Computed values

Crystal & Space group & System & Functional & Result \\
\hline
Ni4PdMn & F-43m, No. 216 & - & mBEEF & electronic density of states near the Fermi level (within about 0.2 eV) 0.805 states/eV per atom; maximum local spin moment 4.086 μ_B \\
Zr4B2TeSe & P-6m2, No. 187 & - & hybrid DFT (HSE06) & calculated band gap E_g 0.0 eV \\
SnSiO4 & Cmmm, No. 65 & ε_biax = +3% in the (010) plane, all other strains zero & DD-RSH-CAM & calculated smallest valence-to-conduction band gap at the same k-point 4.490 eV \\
Be4SeO3 & P-43m, No. 215 & - & DFT (PBEsol) & calculated band gap E_g 1.2 eV \\